DFT results

- VCoNi2 [I4/mmm]: DFT-r2SCAN ΔH_f -0.14 eV atom⁻¹